r2SCAN+rVV10 run on perovskite-structured SrTiO3 with 1 vacancy on the Sr sublattice and 1 on the O sublattice per 4 f.u., zero-stress geometry in P1, lowest-energy atomic arrangement found, axes chosen so that apc ≤ bpc ≤ cpc (remark: not checked against measurements) finished: cell length a = 3.795 Å, lattice constant b = 3.949 Å, cell length c = 3.952 Å, cell volume divided by the number of formula units = 59.22 Å³, mean interoctahedral B–X–B bond angle = 159.9 degrees, max(abs(α − 90°), abs(β − 90°), abs(γ − 90°)) = 0.3 degrees